{"formula": "amorphous SiO2 with 4.1 OH per nm²", "case": "reaction O-H* + MoOCl4 → O-MoOCl3* + HCl at a full inhibitor layer of (dimethylamino)trimethylsilane (bound by SiMe3(NMe2) + H* → SiC3H9* + C2H7N; 2.8 per nm²), 1.45 nm² cell", "xc": "r2SCAN+rVV10", "remark": "one patch of a glass that a learned potential made; the slab has a lower form", "Bader charge of the reacting O atom at the transition state [e]": -1.42, "Bader charge of the reacting H atom at the transition state [e]": 0.58, "Bader charge of the reacting Mo atom at the transition state [e]": 2.40, "Bader charge of the reacting Cl atom at the transition state [e]": -0.59}